First-principles data

r²SCAN on r²SCAN+rVV10 geometries predicts that a free-standing (-111) film of 6 cation layers cut from monoclinic (P21/c) HfO2 (with 2 H2O taken up on each face, doped with 2 La for Hf and 1 O vacancy per 44 Å² cell, dopants in the outermost cation layer) (remark: not checked against measurements; includes a lasting rearrangement of the host) has a La doping energy ΔE with uptake of La2O3 (hexagonal) and release of HfO2 (monoclinic) of -0.138 eV per La. PBEsol on r²SCAN+rVV10 geometries gives an M-phase (P21/c) ZrO2 (001) film with 6 layers of metal ions and vacuum on both sides (2×1 lateral cell (54 Å²), no adsorbates, 1 substitutional La at Zr sites and 1 H_i, dopants in the subsurface cation layer) (remark: not checked against measurements) a dopant formation energy with H2O and hexagonal La2O3 as sources and monoclinic ZrO2 as sink of -0.712 eV per La and a doping-induced change in the vacuum level difference (dopant-side surface minus opposite surface) of -0.29 eV. r²SCAN+rVV10 predicts that an unsupported 6-cation-layer (010) slab cleaved from ferroelectric o-Hf0.5Zr0.5O2 (Pca21) (polar axis c, Hf and Zr in alternate planes, 2×1 cell, bare, doped with 1 La for Hf and 1 interstitial H per 53 Å² cell, dopants in the middle layers) (remark: not checked against measurements; the doped film is only metastable; includes a lasting rearrangement of the host) has a dopant formation energy with H2O and hexagonal La2O3 as sources and monoclinic HfO2 as sink of -0.525 eV per La and an abs. change in face-to-face E_vac offset (doped vs. undoped) of 0.43 eV.